Computed values

1. La12Ni6Ag in Im-3: r2SCAN meta-GGA principal component of the electric field gradient at the lanthanum site -6.83 ×10²¹ V/m², lanthanum electric field gradient (EFG) asymmetry parameter 0.40, La quadrupolar coupling constant CQ (absolute value) 34.0 MHz, highest La NQR frequency 7.17 MHz, principal component of the electric field gradient at the nickel site 6.63 ×10²¹ V/m², nickel electric field gradient (EFG) asymmetry parameter 0.48